DFT results

formula & symmetry & theory & result \\
\hline
PbVO$_2$H & P4/mmm & DFT-HSE06 & density 8.296 g/cm³; mean distance to the nearest neighbour 2.079 Å; lattice constant a 3.956 Å; lattice constant c 3.724 Å; mean distance from the Pb site to its 12 nearest neighbours 2.743 Å \\
BaEuIrZn6 & P3m1 & DFT-PBEsol & density 8.414 g/cm³; mean distance to the nearest neighbour 2.713 Å; lattice constant a 5.799 Å; lattice constant c 5.921 Å; mean distance from the Eu site to its 18 nearest neighbours 3.359 Å \\